Simulation summary

Se5V2 [I4/mmm, no. 139], at 3 GPa by r2SCAN => near-Fermi-level density of states (DOS, window half-width ≈ 0.2 eV) 0.647 states/eV per atom
C4Ta2TiV [C2/m, no. 12], -1% uniaxial strain along [010] by PBEsol => near-Fermi-level density of states (DOS, window half-width ≈ 0.2 eV) 0.406 states/eV per atom, ΔE vs. the undeformed cell 1.673 meV per atom, σ (uniaxial, tension positive) -5.178 GPa
CoRu3Ni2Si3 [P3m1], on the lattice of CoPt3Ni2Si3 by PBE => near-Fermi-level density of states (DOS, window half-width ≈ 0.2 eV) 1.075 states/eV per atom, spin polarization P close to the Fermi level -4.47 %, largest single-site spin moment (m_max) 1.649 μB
Cu3Ni3Sn2 [Amm2, no. 38] by PBE => near-Fermi-level density of states (DOS, window half-width ≈ 0.2 eV) 0.527 states/eV per atom